Simulation summary

* adsorbed AsH$_3$ on β-Si$_3$N$_4$(0001) terminated with 6.0 F plus 6.0 NH per nm², non-dissociative adsorption, θ = 0.67 nm⁻²: r²SCAN+rVV10 closest nonbonded contact between adsorbate As and surface H 2.90 Å, largest change in As-H bond length on adsorption -0.003 Å
* AsH$_3$(ads) on a-SiO$_2$, Si-CH$_3$ site density 4.1 /nm², non-dissociative adsorption, θ = 0.69 nm⁻²: r²SCAN+rVV10 (remark: one small patch, and a learned potential made the glass) closest nonbonded contact between adsorbate As and surface H 3.05 Å, largest change in As-H bond length on adsorption -0.003 Å
* AsH$_3$/a-Al$_2$O$_3$ with 7.2 surface OH groups per nm², non-dissociative adsorption, θ = 0.90 nm⁻²: r²SCAN+rVV10 (remark: one small patch, and a learned potential made the glass; the surface is metastable, as it has a lower form) closest nonbonded contact between adsorbate As and surface H 2.65 Å, largest change in As-H bond length on adsorption -0.008 Å